First-principles data

Within r²SCAN+rVV10, the reaction O-V(NEtMe)3* → O-VH(NEtMe)2* + MeN=CHMe (β-hydride elimination; following O-H* + V(NEtMe)4 → O-V(NEtMe)3* + HNEtMe; the grafted V is bonded to one O of the surface) on α-cristobalite SiO₂(101) terminated by 4.9 non-geminal single silanol groups per nm² (1.63 nm² surface cell) is found to have a Bader charge on the reacting V atom in the transition state of 1.88 e, a Bader charge on the reacting C atom in the transition state of 0.59 e, a Bader charge on the reacting N atom in the transition state of -1.26 e and a Bader charge on the reacting H atom in the transition state of -0.34 e.